At the DFT-LDA level, Li2ZrGeN2O2 [Pmm2] (remark: doubtful: it includes the strain energy of another functional's geometry) shows a formation energy referenced to the Pmmn phases of LiGeNO and LiZrNO of 119.6 meV per atom.